Computed values

Compound, Symmetry, Method, Result, observed
Ta2PdC, P-3m1, r2SCAN, mass density 13.98 g/cm3; energy above the lowest-energy combination of other phases 93 meV/atom; cohesive energy 7.44 eV per atom; DOS at EF 0.56 per eV per atom, -
V2O5, C2/m, r2SCAN+D4, mass density 3.46 g/cm3; energy above the lowest-energy combination of other phases 15 meV/atom, V2O5 (Pmmn): density = 3.35 g/cm³ (298 K)
ZnAuF7, Pmma, r2SCAN+rVV10, mass density 5.23 g/cm3; energy above the lowest-energy combination of other phases 27 meV/atom; cohesive energy 2.80 eV per atom, -
super-Cmcm InSb, -, r2SCAN+rVV10, mass density 7.03 g/cm3; energy above the lowest-energy combination of other phases 136 meV/atom; cohesive energy 2.79 eV per atom; DOS at EF 0.32 per eV per atom, "InSb (F-43m): density = 5.78 g/cm³ (300 K), cohesive energy = 2.79 eV per atom (atomisation enthalpy)"
SrAgAs, P63/mmc, r2SCAN, mass density 6.01 g/cm3; energy above the lowest-energy combination of other phases -62 meV/atom; cohesive energy 3.43 eV per atom, -
GeAs, C2/c, r2SCAN, mass density 4.57 g/cm3; energy above the lowest-energy combination of other phases 6 meV/atom; cohesive energy 3.43 eV per atom, "GeAs (tetragonal high-pressure phase (distorted NaCl), quenched, I4mm): density = 6.1 g/cm³ (X-ray density)"
Ca2AuC6, P-3m1, r2SCAN, mass density 4.55 g/cm3; energy above the lowest-energy combination of other phases 20 meV/atom; cohesive energy 6.17 eV per atom; DOS at EF 0.25 per eV per atom, -
Bi3AsTe3, P21/m, r2SCAN+rVV10, mass density 7.70 g/cm3; energy above the lowest-energy combination of other phases 73 meV/atom; cohesive energy 2.73 eV per atom, -
Cd3SiAs2S2, P-4m2, r2SCAN, mass density 4.86 g/cm3; energy above the lowest-energy combination of other phases 24 meV/atom; cohesive energy 2.92 eV per atom, -
Tb5Ag2Sb, I4/mcm, r2SCAN+rVV10, mass density 8.92 g/cm3; energy above the lowest-energy combination of other phases 24 meV/atom; DOS at EF 0.81 per eV per atom, -
CuPSe2, Pbcn, r2SCAN+rVV10, mass density 4.88 g/cm3; energy above the lowest-energy combination of other phases -40 meV/atom; cohesive energy 3.46 eV per atom, -
CdIn4Sb4S, R3m, r2SCAN+rVV10, mass density 5.51 g/cm3; energy above the lowest-energy combination of other phases 36 meV/atom; cohesive energy 2.90 eV per atom, -